## melt-quenched amorphous InGaZnO4 (quench rate 3 K/ps), In atom (bonded to 5 O and 1 H; to 6 O without the defect; 2.19 Å from the defect) at an O vacancy holding one H (charge +1; as H on metal; the missing O was bonded to 3 In; nearest metals In at 2.1 Å, In at 2.1 Å, In at 2.2 Å, Zn at 2.9 Å and Ga at 3.4 Å)
LAK on r²SCAN geometries results
remark: such values missed their lab check, which had only other elements; a learned potential made the glass
quadrupole coupling C_Q of ¹¹⁵In: -207 MHz